First-principles data

According to rev-vdW-DF2, gamma-SeO2 (-1% biaxial strain parallel to (001)) has an average electron effective mass of 1.00 m0.

According to DFT (PBEsol), Sr2BO3Br (P321, trigonal) has an average electron effective mass of 0.50 m0.